HSE06 ΔSCF on r2SCAN geometries run on amorphous InGaZnO4, Zn atom (neighbours O at 1.94, 2.00 and 2.00 Å; H at 1.61 Å; nearest metal Ga at 2.81 Å; 1.61 Å from the defect) at an O vacancy holding one H (charge -1; as H on metal; the missing O was bonded to 1 In, 1 Ga and 1 Zn; nearest metals In at 1.6 Å, Ga at 1.7 Å, Zn at 2.5 Å, Zn at 2.7 Å and Ga at 3.7 Å) (remark: not checked against measurements; a learned potential made the glass; metals trap two of the electrons, and in HSE06 such forms are almost never as stable as charge +1; without the cell's charged background, about 0.2 eV higher per unit of positive charge) finished: Zn 2p core-level binding energy shift relative to the Zn average in the defect-free film = 0.26 eV
HSE06 ΔSCF on r2SCAN geometries run on amorphous In-Ga-Zn oxide (In:Ga:Zn = 5:1:6), Zn atom (neighbours O at 1.97, 1.98 and 1.98 Å; H at 1.59 Å; nearest metal Zn at 2.84 Å; 1.59 Å from the defect) at an O vacancy holding one H (charge -1; as H on metal; the missing O was bonded to 2 In and 2 Zn; nearest metals In at 1.6 Å, In at 1.9 Å, In at 2.5 Å, Zn at 2.5 Å and Zn at 2.8 Å) (remark: not checked against measurements; a learned potential made the glass; it may ionize in a larger cell; metals trap two of the electrons, and in HSE06 such forms are almost never as stable as charge +1; includes a lasting rearrangement of the glass; without the cell's charged background, about 0.2 eV higher per unit of positive charge) finished: Zn 2p core-level binding energy shift relative to the Zn average in the defect-free film = -0.10 eV
r2SCAN ΔSCF run on amorphous indium-zinc oxide (1:3 In:Zn), nearest metal to an H on metal at interstitial H (charge -1) (remark: not checked against measurements; a learned potential made the glass; without the cell's charged background, about 0.2 eV higher per unit of positive charge; some sites include a lasting rearrangement of the glass; most sites probably have a lower form) finished: average Zn 2p binding energy shift for 15 sites occupied by Zn, with respect to the Zn average in the defect-free film = 0.11 eV, lowest Zn 2p binding energy shift among 15 Zn sites with respect to the Zn average in the defect-free film = -0.25 eV, Zn 2p binding energy minus its mean over Zn atoms in the defect-free film, highest of 15 sites where the atom in question is Zn = 0.35 eV, relative Zn 2p binding energy (Zn mean in the defect-free film set to zero), mean across the 10 sites with 3 O + 1 H coordination = 0.20 eV, relative Zn 2p binding energy (Zn mean in the defect-free film set to zero), mean across the 4 sites with 4 O + 1 H coordination = -0.04 eV
r2SCAN ΔSCF run on amorphous In-Ga-Zn oxide (In:Ga:Zn = 2:1:1), Zn atom (with a share of the trapped electrons; neighbours O at 1.92, 2.00 and 2.18 Å; nearest metal Ga at 2.34 Å; 4.05 Å from the defect) at interstitial H (charge -1; as a hydroxyl; nearest metals Ga at 2.4 Å, In at 2.7 Å, In at 2.7 Å, In at 2.8 Å and In at 2.8 Å) (remark: not checked against measurements; a learned potential made the glass; metals trap two of the electrons, and in HSE06 such forms are almost never as stable as charge +1; without the cell's charged background, about 0.2 eV higher per unit of positive charge) finished: Zn 2p core-level binding energy shift relative to the Zn average in the defect-free film = -0.05 eV
HSE06 ΔSCF on r2SCAN geometries run on amorphous indium gallium zinc oxide with an atomic ratio of In:Ga:Zn = 1:3:6, Zn atom (neighbours O at 1.84, 1.91 and 1.95 Å; nearest metal Zn at 2.90 Å; 2.45 Å from the defect) at an O vacancy (charge +2; the missing O was bonded to 1 In, 1 Ga and 1 Zn; nearest metals Ga at 2.3 Å, Zn at 2.4 Å, In at 2.5 Å, Ga at 2.7 Å and Zn at 3.2 Å) (remark: not checked against measurements; a learned potential made the glass; without the cell's charged background, about 0.2 eV higher per unit of positive charge) finished: Zn 2p core-level binding energy shift relative to the Zn average in the defect-free film = 0.75 eV
r2SCAN ΔSCF run on amorphous indium gallium zinc oxide with an atomic ratio of In:Ga:Zn = 1:2:1, Zn atom (with a share of the trapped electrons; neighbours O at 1.97, 1.97 and 2.20 Å; nearest metal Zn at 2.47 Å; 3.68 Å from the defect) at interstitial H (charge -1; as a hydroxyl; nearest metals Ga at 2.5 Å, Ga at 2.6 Å, Ga at 2.6 Å, In at 2.7 Å and Ga at 3.4 Å) (remark: not checked against measurements; a learned potential made the glass; metals trap two of the electrons, and in HSE06 such forms are almost never as stable as charge +1; includes a lasting rearrangement of the glass; without the cell's charged background, about 0.2 eV higher per unit of positive charge) finished: Zn 2p core-level binding energy shift relative to the Zn average in the defect-free film = -0.33 eV